{"formula": "Si₂Sn", "sg": "No. 156", "case": "in the unit cell of GeSi₂", "xc": "r2SCAN", "average DOS within approximately ±0.4 eV of the Fermi level [states/eV per atom]": 0.082}
{"formula": "Fe₃Li₂O₈Te", "sg": "No. 186", "xc": "r2SCAN", "remark": "doubtful: the cell isn't fully relaxed", "average DOS within approximately ±0.4 eV of the Fermi level [states/eV per atom]": 0.244, "spin polarisation near the Fermi level [%]": -98.88, "max. atomic spin moment ms [μ_B]": 4.008}
{"formula": "Ni7Al2Sn2", "sg": "P-6m2", "xc": "vdW-DF", "average DOS within approximately ±0.4 eV of the Fermi level [states/eV per atom]": 0.591}
{"formula": "ZrMoO4", "sg": "P21", "case": "+4.5% uniaxial strain along [001]", "xc": "r2SCAN+rVV10", "average DOS within approximately ±0.4 eV of the Fermi level [states/eV per atom]": 0.314}
{"formula": "N₂TaTi", "sg": "No. 8", "case": "Imm2 ordered phase, 62% dissimilar pairs", "xc": "PBE", "average DOS within approximately ±0.4 eV of the Fermi level [states/eV per atom]": 0.580}
{"formula": "Fe₂GaMn", "sg": "No. 139", "xc": "LDA", "average DOS within approximately ±0.4 eV of the Fermi level [states/eV per atom]": 0.944, "max. atomic spin moment ms [μ_B]": 2.168}
{"formula": "Cu₂GaO₈Sc₃", "sg": "No. 166", "case": "(11-20) biaxial strain, ε = -1.5%", "xc": "r2SCAN", "remark": "doubtful", "average DOS within approximately ±0.4 eV of the Fermi level [states/eV per atom]": 0.205, "spin polarisation near the Fermi level [%]": -94.87}
{"formula": "Ag₁₂SbSn₃", "sg": "No. 25", "case": "under uniaxial strain of +0.8% in the [001] direction", "xc": "PBEsol", "average DOS within approximately ±0.4 eV of the Fermi level [states/eV per atom]": 0.260, "strain energy per atom [meV/atom]": 0.233, "axial stress under uniaxial loading (tensile positive) [GPa]": 0.488}
{"formula": "La₂O₉Ta₂", "sg": "No. 12", "xc": "vdW-DF2", "remark": "doubtful", "average DOS within approximately ±0.4 eV of the Fermi level [states/eV per atom]": 0.095}
{"formula": "Al₉Pt₂", "sg": "No. 14", "case": "(001) biaxial strain, ε = +1.5%", "xc": "PBEsol", "average DOS within approximately ±0.4 eV of the Fermi level [states/eV per atom]": 0.283, "mean in-plane stress (negative in compression) [GPa]": 3.223}
{"formula": "C₅GePb₂Si₄", "sg": "No. 156", "xc": "r2SCAN+rVV10", "average DOS within approximately ±0.4 eV of the Fermi level [states/eV per atom]": 0.138}
{"formula": "Si6CGe5", "sg": "P3m1", "case": "-3% biaxial strain in the (0001) plane", "xc": "GFN1-xTB (tight binding)", "average DOS within approximately ±0.4 eV of the Fermi level [states/eV per atom]": 0.123, "strain energy per atom [meV/atom]": 23.36, "mean in-plane stress (negative in compression) [GPa]": -5.797}